DFT results

We ran HSE06 on a Pb-on-Ta substitution (next to 8 Nb) in Ta4Nb5 (P-3m1) (1 in 16) (remark: doubtful: it includes the strain energy of another functional's geometry) and found that its ΔE_sub is 0.13 eV.
When a Fe-on-Pt substitution (next to 12 Pt) in MgPt7 (Fm-3m) (3.57% Fe) is calculated with r²SCAN, the N(E) within ~0.4 eV of EF is 0.897 states/eV per atom, the spin polarization P close to the Fermi level is 0.43 %, the net spin magnetisation per cell is 5.852 Bohr magnetons and the maximum local spin moment is 3.512 Bohr magnetons.
When an atomically thin sheet of AsP5 (Cm) (1 layer) is calculated with r²SCAN+rVV10, the calculated direct band gap is 1.105 eV.
We ran PBEsol on HfTi3As2P2 (P3m1) and found that its V/N is 16.4 Å³ per atom.
We ran r²SCAN on a Se-on-S substitution (site 2 of 2) in Ag2ZnSnS3Te (P1) (1 in 15) and found that its ΔE_sub is 0.13 eV.
When an atomically thin sheet of HfSn2S2Se4 (C2/m) (1 layer) is calculated with rev-vdW-DF2, the valence band maximum below the vacuum level is 6.03 eV.
When a (11-20)-cut slab of Sc4InAl (about 7 Å thick, with Cd for the outermost Al) is calculated with r²SCAN, the calculated electronic band gap is 0.00 eV.
When a (110)-cut slab of Fe4IrAl5 (about 8 Å thick, with Ga for the outermost Al) is calculated with HSE12, the calculated electronic band gap is 0.00 eV.